Computed values

Formula, Case, Theory, Rh 4d share of the extra electron's orbital in the rearranged anion [%], C 2p share of the extra electron's orbital in the rearranged anion [%], Root-mean-square radius of the extra electron's orbital in the rearranged anion [Å]
gaseous RhCp(py), name: (cyclopentadienyl)(pyridine)rhodium, ωB97M-V//ωB97X-D3(BJ), 55, 39, 2.0